Computed values

| crystal | space group | case | method | remark | result |
|---|---|---|---|---|---|
| potassium lutetium niobium oxide KLu2NbO6 | C2/m | - | DFT-LDA | doubtful: it includes the strain energy of another functional's geometry | E_f -3.32 eV per atom |
| barium lutetium oxide BaLu2O4 | Fd-3m | - | r2SCAN+D3(BJ)-ATM | - | hole effective mass (harmonic mean over directions) 1.437 m0 |
| Y3Ag3ZrTe8 | R-3m | - | DFT-LDA | doubtful: the gap is so narrow that the bands may be inverted | electron effective mass 0.43 m0 |
| silver uranium oxide Ag3UO4 | I4/mmm | - | HSE06 hybrid DFT | - | E_f -1.52 eV per atom |
| tin zirconium chloride SnZrCl6 | R-3 | - | DFT (PBEsol) | doubtful | hole effective mass (harmonic mean over directions) 1.529 m0 |
| beryllium gallium aluminum telluride BeGaAlTe4 | I-4 | +1.6% biaxial strain in the (001) plane | GW (G₀W₀@PBEsol) | - | theoretical energy gap 1.89 eV |
| ordered InP0.4As0.6 | I-4m2 | - | GFN1-xTB (tight binding) | - | V/N 27.4 Å^3/atom |
| intermetallic Sr2PdGa3 | P-6m2 | - | SevenNet-0 (machine-learned potential) | - | E_f -0.58 eV per atom |
| beryllium silver vanadium oxide BeAgVO4 | I-4 | - | r2SCAN meta-GGA | doubtful | hole effective mass (harmonic mean over directions) 2.546 m0 |
| indium aluminum nitride InAl2N3 | P-3m1 | +0.8% uniaxial strain along [11-20] | PET-OMat-S (machine-learned potential) | - | V/N 10.0 Å^3/atom |
| SrCaNCl | P63mc | - | r2SCAN meta-GGA | - | static relative permittivity 13.1 |
| TiAg5 | P4/mmm | on the lattice of HfAg5 | HSE06 hybrid DFT | without LO-TO splitting | highest-frequency Γ mode without LO–TO splitting 189 1/cm |
| Ag2P | Fm-3m | - | HISS | - | theoretical energy gap 0.00 eV |
| GaAlNP | P3m1 | - | DFT-LDA | doubtful: it includes the strain energy of another functional's geometry | E_f -0.50 eV per atom |
| intermetallic Rh5Sn3 | Cmmm | - | N12 | - | theoretical energy gap 0.00 eV |
| ScIrRhGa | I-4m2 | - | AM05 | - | D(E) averaged from about 0.4 eV below to about 0.4 eV above EF 0.254 states/eV per atom |